Computed values

PBE predicts that WGeSi (Fmm2) has an a-axis lattice constant of 4.651 Å, a b of 13.96 Å and a length of lattice vector c of 8.070 Å.

PBE+D3(BJ) gives a two-dimensional structure of BiSb3Te6 (Pm, monoclinic) (1 layer) a cleavage energy Ecl of 0.46 J/m^2.

PBE+U predicts that TiHfO4(100) (I-4m2, tetragonal) (7.8 Å film) has a specific surface energy of 0.79 J/m^2.

RPBE predicts that the (110) surface of Ta (Im-3m) (7.0 Å film) has a vacuum work function of 4.87 eV. When it is measured, the work function is 4.75 eV (single crystal, (110) face, thermionic emission).

HSE06@PBE predicts that thortveitite-type Mg2As2O7(110) (5.2 Å film) has a computed minimum direct band gap of 5.018 eV.

r2SCAN gives PrH3O3(0001) (P63/m, hexagonal) (3.7 Å film) a vacuum work function of 2.78 eV.

PBE0 predicts that In8Te3Se3S2 (P3m1, trigonal) has a computed max. energy gap near EF of 1.325 eV and a computed energy gap between occupied and unoccupied states of 1.325 eV.

PBEsol gives Zr2CS MAX phase a formation energy of -1.50 eV atom⁻¹.

PBEsol predicts that CrAs (Pnma) has a net magnetization of 1.22 μB/atom. In experiments on CrAs (zincblende, F-43m), the saturation moment per atom is 1.5 μB (film, 300 K, epitaxial on GaAs(001), field in plane, SQUID magnetometry).

PBEsol predicts that Nb2Hf4TiTaSi8 (Cmmm, orthorhombic) has an average volume per atom of 16.0 Å^3/atom.

EAM (force field) predicts that the (11-20) surface of AgAl (P-6m2) (4.4 Å film) has a specific surface energy of 1.18 J/m^2.

HSE06 predicts that SiGe(100) (Pnma, orthorhombic) (13.1 Å film, hydrogen-capped) has a computed band-gap energy of 1.23 eV. When Si0.5Ge0.5 (alloy, amorphous) is measured, the optical gap is 1.43 eV (film, hydrogenated a-Si,Ge:H, about 50 at.% Ge, magnetron sputtered, Tauc plot).

LDA predicts that a sheet of PbSnO2 (Imma) (2 layers) has an electron affinity of 3.15 eV.

PBEsol predicts that Zr substituting for Na (Zr_{Na}) in CuNaAs (P63/mmc, hexagonal) (1 in 8) (remark: doubtful: it includes the strain energy of another functional's geometry) has a substitutional energy of -2.06 eV.

PBE gives IrTiO4(100) (I-4m2, tetragonal) (3.9 Å film) a specific surface energy of 0.53 J/m^2.

SevenNet-l3i5 (machine-learned potential) gives Cu2InAlO4 (C2/m) an average volume per atom of 12.2 Å^3/atom.